First-principles data

Cd2 Ga1 In3 O8 in R3̄m by DFT-PBEsol -> incompressibility 146 GPa
Ba1 O3 Sr2 in P3̄m1 by DFT-r2SCAN -> incompressibility 87 GPa
Cd1 Hg3 S1 Se2 Te1 in Cm by PET-OMat-S (machine-learned potential) -> incompressibility 41 GPa
Al1 As1 Ga2 Te3 in Cm by DFT-PBEsol -> incompressibility 41 GPa
C1 Ge3 Si2 Sn2 in Pmm2 by DFT (LDA) -> incompressibility 84 GPa
La1 Sn2 Y1 in Amm2 by DFT-PBEsol -> incompressibility 66 GPa
Mg1 Pb4 S3 Se1 Te1 in Cm by PET-OMAD-S (machine-learned potential) -> incompressibility 46 GPa
S4 Se2 Sn2 Zr1 in Cm by rVV10 -> incompressibility 34 GPa